Computed values

ZnSiO3 (space group Pmma)
functional: rev-vdW-DF2
calculated band gap: 2.59 eV

rock-salt ScSb (space group Fm-3m)
functional: SevenNet-0 (machine-learned potential)
bulk modulus: 53 GPa
experiment: bulk modulus = 58 GPa

CaCdO₆SeZn (space group #146)
functional: LMBJ
hole mass (harmonic mean over directions): 5.321 m_e

Al₂Co₂NiRu (space group #156)
functional: DFT-r2SCAN
net moment: 0.42 μB per atom

TaAlCo3Ni (space group R3m)
functional: DFT-PBEsol
density: 10.29 g/cm³
mean distance to the nearest neighbour: 2.447 Å
lattice constant a: 4.674 Å
lattice constant c: 11.34 Å
mean distance from the Ni site to its 6 nearest neighbours: 2.323 Å

SnZr₂ (space group #140)
functional: PET-MAD-S 1.6 (machine-learned potential)
energy of formation: -0.50 eV per atom

AlNiPtRu (space group #216)
functional: DFT-PBEsol
remark: doubtful: the average over energy may be far from the value at the Fermi level itself, and can even change the other way
density of states within about 0.2 eV of the Fermi level: 1.444 states/eV per atom

AlC₂SiZr₄ (space group #187), at the lattice parameters of Zr₄GaSiC₂
functional: DFT-PBEsol
calculated band gap: 0.00 eV

Ti₅Zn₃ (space group #65), at the lattice parameters of Ti₅Al₃
functional: DFT-HSE06
calculated band gap: 0.00 eV

Si₇Sn (space group #166)
functional: GFN1-xTB (tight binding)
calculated band gap: 0.00 eV

GaO₃Si (space group #162)
functional: DFT-PBEsol
volume: 11.5 Å³ per atom

GeRu (space group #194), starting from the NiAs-type structure
functional: DFT-r2SCAN
density: 9.378 g/cm³
mean distance to the nearest neighbour: 2.489 Å
lattice constant a: 3.437 Å
lattice constant c: 6.012 Å
shortest distance from Ru to another atom: 2.489 Å

CMgN₂ (space group #166), under uniaxial strain of -3% in the [0001] direction
functional: r2SCAN+rVV10
hole mass (harmonic mean over directions): 1.129 m_e
energy relative to the unstrained cell: 11.73 meV/atom
uniaxial stress, positive in tension: -11.22 GPa

Cs2KNiF6 (space group Fm-3m)
functional: PET-OMat-S (machine-learned potential)
shear modulus (Hill average): 13.87 GPa
Young's modulus (Hill average): 36.39 GPa
elastic constant C11: 57.74 GPa
elastic constant C12: 19.43 GPa
elastic constant C44: 11.16 GPa
Poisson's ratio (Hill average): 0.312

CrHf₄Ti (space group #38)
functional: DFT-HSE06
remark: doubtful: it includes the strain energy of another functional's geometry
energy of formation: 0.29 eV per atom

HfS₄W (space group #187), at the lattice parameters of WMoS₄
functional: TASK
density of states within about 0.2 eV of the Fermi level: 0.115 states/eV per atom